Simulation summary

La on Ru's site in amorphous Ru50Zr50, mean over sites / RPBE on r²SCAN geometries (remark: not checked against measurements; a learned potential made the glass; some hops differ from the host atom's; only 2 sites gave a value; sites were chosen for an easy hop of the host's atom) / binding energy to a neighbouring Ru vacancy (positive if they attract) 0.53 eV
Zr atom occupying an Ru site in amorphous Ru₇₂B₂₈, mean over sites / PBEsol on r²SCAN geometries (remark: not checked against measurements; a learned potential made the glass; some hops don't start from their lowest state; only 1 site gave a value; sites were chosen for an easy hop of the host's atom) / binding energy to a neighbouring Ru vacancy (positive if they attract) 0.17 eV / barrier to hop into a neighbouring Ru vacancy 0.12 eV
Ga atom occupying an Ru site in amorphous Ru₅₀Zr₅₀, mean over sites / RPBE on r²SCAN geometries (remark: not checked against measurements; a learned potential made the glass; some hops differ from the host atom's; sites were chosen for an easy hop of the host's atom) / binding energy to a neighbouring Ru vacancy (positive if they attract) -0.08 eV
Pd atom occupying an Ru site in amorphous Ru₄₆W₂₈N₂₆, mean over sites / RPBE on r²SCAN geometries (remark: not checked against measurements; a learned potential made the glass; only 1 site gave a value; sites were chosen for an easy hop of the host's atom) / binding energy to a neighbouring Ru vacancy (positive if they attract) 0.34 eV